| crystal | space group | method | result |
|---|---|---|---|
| AgBi(CO₃)₂ | C2/c, no. 15 | r²SCAN | electric field gradient V_zz at C 3.78 ×10²¹ V/m²; quadrupole asymmetry parameter for carbon 0.32 |
| Al(OH)₂I·2H₂O | C2/c, no. 15 | r2SCAN+rVV10 | stiffness matrix element C44 14.0 GPa; stiffness matrix element C55 17.3 GPa; stiffness matrix element C66 5.6 GPa; stiffness matrix element C15 -1.8 GPa; stiffness matrix element C25 4.4 GPa; stiffness matrix element C35 -12.2 GPa |